First-principles data

[PET-OMAD-S (machine-learned potential)] AuPd₂Sr₂Ba₂ [R3m, rhombohedral]: volume per atom = 30.9 A^3/atom
[SevenNet-0 (machine-learned potential)] CsRbNaYCl6 [F-43m]: volume per atom = 32.0 A^3/atom
[DFT (LDA)] AgSbTe [C2/m, monoclinic]: volume per atom = 25.8 A^3/atom
[DFT (PBEsol)] SnNiCoY₂ [Pm, monoclinic]: volume per atom = 19.5 A^3/atom
[DFT (r2SCAN)] Ir₃RhCo₂Sr₃Ge₆ [F222, orthorhombic]: volume per atom = 18.6 A^3/atom
[DFT (r2SCAN)] In4Al4N2AsP5 [Imm2]: volume per atom = 20.3 A^3/atom
[DFT (r2SCAN)] Al₃Cu₂CoZrScLi [Pm, monoclinic]: volume per atom = 15.7 A^3/atom
[SevenNet-0 (machine-learned potential)] SnMnTl₂Cl₆ [R3̄, rhombohedral] (remark: not the ground state): volume per atom = 29.3 A^3/atom
[PET-OMat-S (machine-learned potential)] W₃Ta₃Si₂Ge [P6̄2m, hexagonal]: volume per atom = 15.8 A^3/atom
[hybrid DFT (HSE06)] Ag2CdSnS4 [Pmn21]: volume per atom = 24.8 A^3/atom
[DFT (PBEsol)] HgCaO₂ [P6₃/mmc, hexagonal]: volume per atom = 17.0 A^3/atom
[LAK] K2LaBiSe4 [P2/m]: volume per atom = 32.3 A^3/atom
[BEEF-vdW] CuAg2TaSSe3 [Cm]: volume per atom = 28.3 A^3/atom
[DFT (r2SCAN)] IrRhCoCu [P3m1]: volume per atom = 12.9 A^3/atom
[DFT (r2SCAN)] Sc4STe5 [C2/m]: volume per atom = 28.2 A^3/atom
[SevenNet-l3i5 (machine-learned potential)] Y₃Ge₂ [P4/mbm, tetragonal]: volume per atom = 24.7 A^3/atom